Computed values

With DFT-r2SCAN, we obtain for CoNi5As (space group P4/mmm) a field gradient Vzz (Co) of -4.03 ×10²¹ V/m², a field gradient's asymmetry (Co) of 0.00, a quadrupole coupling size (Co) of 41.0 MHz, a highest NQR line (Co) of 8.78 MHz, a field gradient Vzz (As) of 1.72 ×10²¹ V/m² and a field gradient's asymmetry (As) of 0.00.